Calculated properties

We ran DFT-PBEsol on Mg5S3Se2 (space group Cm) (+1.2% biaxial strain in the (001) plane) (remark: without LO-TO splitting) and found that its top optical phonon is 352 cm-1.